First-principles data

clean (111) surface of copper, Al atom (bonded to 3 F, and to Cu of the surface) of intact adsorbed AlF3, areal coverage of 1.14 per square nanometer | r²SCAN+rVV10 | shortest bond length Al-F 1.65 Å | longest bond length Al-F 1.69 Å | bond length Al-Cu (to the surface) 2.52 Å | height above the adsorbate-free surface's top heavy atom 2.2 Å
amorphous Al2O3 bearing 7.2 fluorine atoms per square nanometer, surface Al atom (bonded to 2 F and 3 O; 1.5 Å below the surface's top heavy atom) | r²SCAN+rVV10 (remark: one small patch, and a learned potential made the glass; the surface is metastable, as it has a lower form) | shortest bond length Al-F 1.66 Å | longest bond length Al-F 2.03 Å | shortest bond length Al-O 1.79 Å | longest bond length Al-O 1.95 Å